CaBe2Ge2-type CeNi2As2 by r2SCAN meta-GGA → mean Bader basin volume (Ce) 19.4 Å³, mean Bader basin volume (Ni) 12.9 Å³, mean Bader basin volume (As) 18.7 Å³
tetragonal Hf2Pd3Zn (P4mm, tetragonal) by r2SCAN meta-GGA → mean Bader basin volume (Hf) 13.3 Å³, mean Bader basin volume (Pd) 19.6 Å³, mean Bader basin volume (Zn) 15.1 Å³
orthorhombic Au7Sb3 (Immm, orthorhombic) by r2SCAN meta-GGA → mean Bader basin volume (Au) 22.1 Å³, mean Bader basin volume (Sb) 21.2 Å³
Ca4BiSbN (I4mm) by r²SCAN+rVV10 → mean Bader basin volume (Ca) 14.5 Å³, mean Bader basin volume (Bi) 53.6 Å³, mean Bader basin volume (Sb) 52.8 Å³, mean Bader basin volume (N) 19.0 Å³
tetragonal CrRu5Al4 (P4/mmm, tetragonal) by r2SCAN meta-GGA → mean Bader basin volume (Cr) 9.5 Å³, mean Bader basin volume (Ru) 20.5 Å³, mean Bader basin volume (Al) 4.9 Å³
tetragonal Ti3CoNi2 (P4/mmm, tetragonal) by r2SCAN meta-GGA → mean Bader basin volume (Ti) 10.1 Å³, mean Bader basin volume (Co) 16.3 Å³, mean Bader basin volume (Ni) 16.9 Å³
Hf4CuGa (P4/mcc) by r2SCAN meta-GGA → mean Bader basin volume (Hf) 18.7 Å³, mean Bader basin volume (Cu) 18.7 Å³, mean Bader basin volume (Ga) 20.8 Å³
tetragonal Nb5Pd4As4 (I4/m, tetragonal) by r2SCAN meta-GGA → mean Bader basin volume (Nb) 15.1 Å³, mean Bader basin volume (Pd) 16.4 Å³, mean Bader basin volume (As) 17.3 Å³
Pd8Al2Se (P4/mmm) by r2SCAN meta-GGA → mean Bader basin volume (Pd) 17.0 Å³, mean Bader basin volume (Al) 7.3 Å³, mean Bader basin volume (Se) 16.8 Å³
cubic TbCd (Pm-3m, cubic) by r2SCAN meta-GGA → mean Bader basin volume (Tb) 20.5 Å³, mean Bader basin volume (Cd) 31.8 Å³
SrAu5Sn2 (Immm) by r2SCAN meta-GGA → mean Bader basin volume (Sr) 19.9 Å³, mean Bader basin volume (Au) 24.0 Å³, mean Bader basin volume (Sn) 21.0 Å³
tetragonal LiMnVF6 (P4_2nm, tetragonal) by r²SCAN+U → mean Bader basin volume (Li) 3.1 Å³, mean Bader basin volume (Mn) 9.9 Å³, mean Bader basin volume (V) 7.8 Å³, mean Bader basin volume (F) 14.0 Å³